Simulation summary

- hydroxylated m-ZrO₂(1̄11) slab carrying 4.5 bridging OH per nm², reaction aniline → NHPh* + H* (by N-H scission), 1.33 nm² of surface per supercell: r²SCAN+rVV10 (remark: this method missed its lab check on barriers; includes a rearrangement of the surface) surface reaction barrier starting from the adsorbed state 0.88 eV